Computed values

Compound  Space group  Functional  Shear modulus [GPa]  Young's modulus [GPa]
InMo(BO₃)₂  #15  r²SCAN  79  207